Simulation summary

ZrSiO4 (I41/amd), Al on Si's site, charge +1, spin 1, about C2 symmetry, nucleus: O with 1 Al at 1.79 Å and 2 Zr at 2.23 to 2.38 Å, with the most spin, mean of 2 alike by r²SCAN on HSE06 geometries (remark: a lower, rearranged state exists) → quadrupole coupling eQVzz/h of ¹⁷O -11.4 MHz, net spin on the atom (in its Voronoi cell) 0.703 electrons
baddeleyite (ZrO2), Nb at the Zr position next to a native O interstitial, charge -2, spin 1/2, about C1 symmetry, nucleus: O with 1 Nb at 2.04 Å, 3 Zr at 2.14 to 2.85 Å and 1 O at 2.32 Å, 2.04 Å from the atom with the most spin by r²SCAN on HSE06 geometries → quadrupole coupling eQVzz/h of ¹⁷O -1.95 MHz, net spin on the atom (in its Voronoi cell) 0.024 electrons
beta-Ga2O3 (C2/m), Sb on Ga's site, charge +1, spin 1/2, on the Ga site with 6 O at a mean 2.00 Å, about Cs symmetry, nucleus: O with 3 Ga at 1.89 to 2.15 Å and 1 Sb at 2.09 Å, 2.09 Å from the atom with the most spin by DFT-HSE06 (remark: this charge is never the stable one; the sign means little, as η is near 1) → quadrupole coupling eQVzz/h of ¹⁷O 2.18 MHz, field-gradient asymmetry η 0.92
HfSiO4 (I41/amd), Si on Hf's site next to Si on Hf's site, charge -1, spin 1/2, about C1 symmetry, nucleus: O with 2 Si at 1.66 to 1.68 Å and 1 Hf at 2.51 Å, 2.9 Å from the atom with the most spin by r²SCAN on HSE06 geometries (remark: this charge is never the stable one) → quadrupole coupling eQVzz/h of ¹⁷O -4.50 MHz, net spin on the atom (in its Voronoi cell) 0.050 electrons
m-HfO2, Lu at the Hf position next to Ti at the Hf position, charge +1, spin 1, about C1 symmetry, nucleus: O with 2 Hf at 2.00 to 2.13 Å and 1 Lu at 2.14 Å, 5.24 Å from the atom with the most spin by r²SCAN on HSE06 geometries → quadrupole coupling eQVzz/h of ¹⁷O -1.36 MHz, net spin on the atom (in its Voronoi cell) 0.070 electrons
low quartz (SiO2), Ge at the Si position next to Cu at an interstitial site, charge +2, spin 1/2, about C1 symmetry, nucleus: O with 2 Si at 1.65 to 1.67 Å and 1 Cu at 2.24 Å, 2.24 Å from the atom with the most spin by DD-PBE0 on HSE06 geometries (remark: the sign means little, as η is near 1) → quadrupole coupling eQVzz/h of ¹⁷O -4.76 MHz
bixbyite Y2O3, Sn at the Y position, charge 0, spin 1/2, on the Y site with 6 O at a mean 2.28 Å, about S6 symmetry, nucleus: O with 3 Y at 2.26 to 2.33 Å and 1 Sn at 2.27 Å, 2.27 Å from the atom with the most spin, mean of 6 alike by r²SCAN on HSE06 geometries (remark: this charge is never the stable one) → quadrupole coupling eQVzz/h of ¹⁷O -3.17 MHz, net spin on the atom (in its Voronoi cell) 0.082 electrons
anatase TiO2 (I41/amd), F at the O position next to Y at the Ti position, charge +1, spin 1/2, about C2v symmetry, nucleus: O with 3 Ti at 1.92 to 1.99 Å, 2.69 Å from the atom with the most spin, mean of 4 alike by r²SCAN on HSE06 geometries (remark: a lower, rearranged state exists; the sign means little, as η is near 1) → quadrupole coupling eQVzz/h of ¹⁷O 1.06 MHz
theta-Al2O3 (C2/m), interstitial H next to interstitial H, charge -1, spin 1/2, about C1 symmetry, nucleus: O with 1 H at 1.50 Å and 3 Al at 1.84 to 1.92 Å, 1.5 Å from the atom with the most spin by r²SCAN on HSE06 geometries (remark: this charge is never the stable one) → quadrupole coupling eQVzz/h of ¹⁷O -1.10 MHz, net spin on the atom (in its Voronoi cell) 0.224 electrons
monoclinic InGaZnO4 (P2/m), Au at the Ga position, Ga and Zn ordered in rows, charge -1, spin 1/2, about Cs symmetry, nucleus: O with 1 Au at 2.07 Å and 3 In at 2.17 to 2.21 Å, 2.07 Å from the atom with the most spin by r²SCAN on HSE06 geometries → quadrupole coupling eQVzz/h of ¹⁷O -3.32 MHz, net spin on the atom (in its Voronoi cell) 0.078 electrons
HfZrO4 (Pc), La at the Zr position next to W at the Hf position, polar orthorhombic phase, Hf and Zr in alternate (001) planes, charge -2, spin 3/2, about C1 symmetry, nucleus: O with 1 Hf at 2.03 Å and 2 Zr at 2.04 to 2.15 Å, 2.85 Å from the atom with the most spin by DD-PBE0 on HSE06 geometries (remark: the sign means little, as η is near 1) → quadrupole coupling eQVzz/h of ¹⁷O 0.88 MHz
tetragonal SrTiO3 (I4/mcm), Mg at the Ti position next to an O vacancy, charge +1, spin 1/2, on the O site with 4 Sr and 2 Ti at a mean 2.49 Å, about C1 symmetry, nucleus: O with 2 Ti at 1.87 to 2.07 Å and 3 Sr at 2.60 to 3.04 Å, 2.69 Å from the atom with the most spin by r²SCAN on HSE06 geometries (remark: this charge is never the stable one; some of the distortion may be the host's own) → quadrupole coupling eQVzz/h of ¹⁷O -1.15 MHz, net spin on the atom (in its Voronoi cell) 0.023 electrons
hexagonal La2O3 (P-3m1), Cu on La's site, charge +1, spin 1/2, about C1 symmetry, nucleus: O with 5 La at 2.68 to 2.81 Å and 2 O at 2.92 to 2.98 Å, with the most spin by r²SCAN on HSE06 geometries (remark: a lower, rearranged state exists) → quadrupole coupling eQVzz/h of ¹⁷O -14.1 MHz, net spin on the atom (in its Voronoi cell) 0.792 electrons
rutile GeO2 (P42/mnm), Zn on Ge's site, charge -1, spin 1/2, about D2h symmetry, nucleus: O with 2 Ge at 1.80 Å and 1 Zn at 2.02 Å, 2.02 Å from the atom with the most spin, mean of 2 alike by r²SCAN on HSE06 geometries → quadrupole coupling eQVzz/h of ¹⁷O 6.87 MHz, net spin on the atom (in its Voronoi cell) -0.003 electrons
c-In2O3, Mg at the In position next to Zr at the In position, charge +1, spin 1/2, on the In site with 6 O at a mean 2.18 Å and the In site with 6 O at a mean 2.19 Å, about C1 symmetry, nucleus: O with 4 In at 2.13 to 2.32 Å, 2.66 Å from the atom with the most spin by r²SCAN on HSE06 geometries → quadrupole coupling eQVzz/h of ¹⁷O -2.06 MHz, net spin on the atom (in its Voronoi cell) 0.154 electrons